Task: estimate the r²SCAN+rVV10 on r²SCAN geometries result for one impact of a neutral 50 eV Xe atom on Si(100)-(2×1), with one Cl on each dimer atom (incident along the normal, aimed at a point 0.1 Å from the highest Si atom, on a line that passes 0.75 Å from Cl 1.9 Å above the top and 0.10 Å from Si at the top, slab at 0 K) (remark: not checked against measurements; a longer run might end differently; not converged with the k-mesh; one trajectory, not a mean).
Answer: net impact-induced energy change after slab relaxation, counting departed species at rest and taking the unimpacted slab plus free projectile as zero 7.88 eV

Q: What does RPBE on r²SCAN geometries give for one impact of a neutral 25 eV Ar atom on α-quartz SiO2(0001), geminal silanol density 9.7 nm⁻², loaded with 2.8 nm⁻² HF (incidence along the normal, b = 1.57 Å to H at height 1.6 Å above the top and b = 1.78 Å to O at height 1.6 Å above the top, aimed 0.1 Å from the highest Si atom, slab at 0 K) (remark: not checked against measurements; one trajectory, not a mean)?
A: The net impact-induced energy change after slab relaxation, counting departed species at rest and taking the unimpacted slab plus free projectile as zero is 0.64 eV.